Calculated properties

Bi3Ni3Hf2 [Imm2, no. 44] was studied in LDA, where its ΔHf equals -0.31 eV per atom.
Nb2CCl2 [P-3m1] was studied in r2SCAN+rVV10, where its ΔHf equals -1.15 eV per atom.
ZnAc2O4 [Cmce, no. 64] was studied in r2SCAN, where its ΔHf equals -3.02 eV per atom.
Sn3OsWO4 [R3m] was studied in r2SCAN+rVV10, where its ΔHf equals -1.24 eV per atom.
Within r2SCAN, Ag4Mg2Ca [I4/mmm, no. 139] is found to have a ΔHf of -0.23 eV per atom.
Within r2SCAN, BiGaO3 [Pm] is found to have a ΔHf of -1.67 eV per atom.
mercury(II) metavanadate [C2/m, no. 12] was studied in r2SCAN+rVV10, where its ΔHf equals -2.10 eV per atom.
Within PBEsol, CrLaF6 [R-3, no. 148] is found to have a ΔHf of -3.33 eV per atom.
Within r2SCAN, NbTa3C4 [R-3m, no. 166] is found to have a ΔHf of -0.68 eV per atom.
SbAs3Te6 [P3m1, no. 156] was studied in optB86b-vdW, where its ΔHf equals -0.02 eV per atom.
HgCsSiTe3 [P-1, no. 2] was studied in r2SCAN+rVV10, where its ΔHf equals -0.53 eV per atom.
HgPb2O3 [C2/c, no. 15] was studied in r2SCAN+rVV10, where its ΔHf equals -0.99 eV per atom.
Na7(HPO4)2(PO4) [Pc] was studied in r2SCAN, where its ΔHf equals -2.20 eV per atom.
Au2KAs [P4/nmm, no. 129] was studied in r2SCAN, where its ΔHf equals -0.43 eV per atom.
CuThGeP [P4/nmm, no. 129] was studied in r2SCAN, where its ΔHf equals -0.82 eV per atom.
Within r2SCAN, Cd2PtBa [Cmcm, no. 63] is found to have a ΔHf of -0.60 eV per atom.
Within HSE06, lead palladium oxide [Imma, no. 74] is found to have a ΔHf of -0.81 eV per atom.
Pt2YSrSb2 [P-3m1, no. 164] was studied in PBEsol, where its ΔHf equals -1.03 eV per atom.
La2SiCl2 [C2/m, no. 12] was studied in r2SCAN+rVV10, where its ΔHf equals -1.86 eV per atom.
CdYCaNaF8 [I-4m2, no. 119] was studied in r2SCAN, where its ΔHf equals -3.68 eV per atom.
PdHg2 [Fm-3m] was studied in PBEsol, where its ΔHf equals -0.06 eV per atom.
In the lab, AgI (phase not stated) shows a formation enthalpy of -61.84 kJ/mol (298 K). silver iodide [P-6m2, no. 187] was studied in r2SCAN+rVV10, where its ΔHf equals -0.13 eV per atom.
Al3Pt2IrTh3 [P-62m, no. 189] was studied in PBEsol, where its ΔHf equals -1.01 eV per atom.
Within r2SCAN+rVV10, KB5C [Pnma, no. 62] is found to have a ΔHf of -0.18 eV per atom.